Calculated properties

When MnPdCoFe3 in P3m1 (external pressure of 20 GPa) is calculated with DFT (PBEsol), the net magnetic moment is 1.6 μB per atom.
When Zn4STe3 in P3m1 is calculated with DFT (PBEsol), the formation energy is -0.4 eV per atom.